First-principles data

Mn2Sb (space group P4/nmm) / GGA-PBEsol (remark: not the ground state) / near-Fermi-level density of states (DOS, window half-width ≈ 0.2 eV) 0.948 states/eV per atom / spin polarization near the Fermi level -6.08 % / largest single-site spin moment (m_max) 2.859 μB [experiment: ordered moment 3.87 μB (Cu2Sb type, for Mn, Mn II site)]
NaCl-type lanthanum monophosphide, (110) facet, slab thickness = 12.7 Å / GGA-PBE (remark: doubtful) / near-Fermi-level density of states (DOS, window half-width ≈ 0.2 eV) 0.171 states/eV per atom
NbWMo (space group Cmcm), (001) surface, 9.1 Å film / GGA-PBE / near-Fermi-level density of states (DOS, window half-width ≈ 0.2 eV) 0.808 states/eV per atom
Al (aluminium) (space group Fm-3m), (311) facet, slab thickness = 3.6 Å / LDA / near-Fermi-level density of states (DOS, window half-width ≈ 0.2 eV) 0.637 states/eV per atom
ordered Hf0.5Zr0.5SeTe (space group P2/m) / r²SCAN / near-Fermi-level density of states (DOS, window half-width ≈ 0.2 eV) 0.080 states/eV per atom
Mo5Ti (space group P2/m), (100) facet, slab thickness = 5.5 Å / GGA-PBE / near-Fermi-level density of states (DOS, window half-width ≈ 0.2 eV) 1.173 states/eV per atom
BiIn2 (space group P-6m2) / GGA-PBE / near-Fermi-level density of states (DOS, window half-width ≈ 0.2 eV) 0.460 states/eV per atom / ⟨vF⟩ 10.10 10⁵ m/s
TaN (space group P-62m), (10-10) surface, 7.5 Å film / GGA-PBE / near-Fermi-level density of states (DOS, window half-width ≈ 0.2 eV) 0.368 states/eV per atom
fcc elemental tin, (110) facet, slab thickness = 8.5 Å / LDA / near-Fermi-level density of states (DOS, window half-width ≈ 0.2 eV) 0.606 states/eV per atom
WNb (space group Cmmm), (100) facet, slab thickness = 11.2 Å / GGA-PBEsol / near-Fermi-level density of states (DOS, window half-width ≈ 0.2 eV) 1.177 states/eV per atom
PtSeTe (space group P-3m1), (10-10) facet, slab thickness = 10.2 Å / r²SCAN / near-Fermi-level density of states (DOS, window half-width ≈ 0.2 eV) 0.251 states/eV per atom
sederholmite (nickel monoselenide) / GGA-PBEsol / near-Fermi-level density of states (DOS, window half-width ≈ 0.2 eV) 0.616 states/eV per atom / ⟨vF⟩ 4.469 10⁵ m/s